First-principles data

| formula | space group | case | method | remark | result |
|---|---|---|---|---|---|
| ZrGa₂ | P6/mmm, no. 191 | strained +3% in shear between [0001] and [112̄0] | DFT-LDA | - | density of states N(E) averaged over approximately EF ± 0.2 eV 0.180 states/eV per atom; strain energy Es 4.542 meV/atom; shearing stress (τ) 2.880 GPa |
| NbW | Cmmm, no. 65 | - | PET-OMAD-S (machine-learned potential) | without LO-TO splitting | highest-frequency Γ mode without LO–TO splitting 221 cm^-1 |
| Co₂AlGa₂ | P3̄m1, no. 164 | - | PET-OMat-S (machine-learned potential) | - | K0 132 GPa |
| K₂InI₅ | C2, no. 5 | - | CAM-B3LYP+SOC | - | Debye characteristic temperature from elastic data 78.83 K |
| Ta₃Ir₅ | Amm2, no. 38 | - | r2SCAN meta-GGA | - | lowest q = 0 optical phonon frequency ν_opt (minus sign if imaginary) 81.27 cm^-1 |
| RuPtO₄ | Cmmm, no. 65 | +2.4% (001) biaxial strain | MS1 | - | V/N 11.1 Å³ per atom |
| Cd6ZnSe7 | R3m | - | r2SCAN meta-GGA | - | V/N 27.9 Å³ per atom |
| SnGeO₄ | Pmmm, no. 47 | +1.5% [100] uniaxial strain | HSE06 hybrid DFT | - | lowest q = 0 optical phonon frequency ν_opt (minus sign if imaginary) 95.06 cm^-1 |
| MgCd4S5 | R3m | - | rev-vdW-DF2 | - | effective mass of electrons 0.14 m0 |
| In₂Al₃As₃P₂ | R3m, no. 160 | -0.5% (0001) biaxial strain | r2SCAN meta-GGA | - | unit-cell parameter a 4.060 Å; length of lattice vector c 50.03 Å; theoretical density 4.165 g/cm^3; average nearest-neighbor distance ⟨dNN⟩ 2.433 Å; shortest As nearest-neighbour distance 2.460 Å; longest As–neighbour distance in the first coordination sphere 2.637 Å |
| TaPt2S3Se3 | Cm | - | r²SCAN+D3(BJ) | - | mean bond length at the Se site for 3-fold coordination 2.558 Å |
| Li₂Ta₂SeS₃ | P3m1, no. 156 | +1.5% [11̄00] uniaxial strain | TASK | - | theoretical bandgap 1.08 eV |